Simulation summary

[SCAN] Al2SbBi (Pm, No. 6), Pm ordering, 56% unlike pairs (remark: doubtful: it includes the strain energy of another functional's geometry): energy relative to the Pm ordering with 44% unlike pairs = -0.967 meV atom⁻¹
[MACE-MPA-0 (machine-learned potential)] Ge4SSe2Te (Pm), Pm order with 22% unlike pairs (remark: doubtful: it includes the strain energy of another functional's geometry): energy relative to the Pm ordering with 44% unlike pairs = 3.778 meV atom⁻¹